DFT results

| Compound | Symmetry | System | Method | Result |
|---|---|---|---|---|
| Y5Ge3C | No. 193 | (10-11) slab | PBEsol | surface energy σ 1.17 J/m^2 |
| AgCuPd2 | No. 166 | - | r2SCAN | density 10.86 g cm⁻³; E_compound − E_competing phases 26 meV per atom; E_coh 3.81 eV/atom; DOS(EF) 0.47 per eV per atom |
| Zr18CsSe4S12 | No. 35 | - | r2SCAN | magnetization M 0.00 μB/atom |
| Ag2VO6As | No. 2 | - | r2SCAN | density 5.55 g cm⁻³; E_compound − E_competing phases 3 meV per atom; E_coh 4.43 eV/atom |